| crystal | symmetry | functional | lattice mismatch strain with GaAs(111) for the best simple match that retains symmetry [%] |
|---|---|---|---|
| SrCuAlSi2S7 | P31 | DFT (r2SCAN) | 2.2 |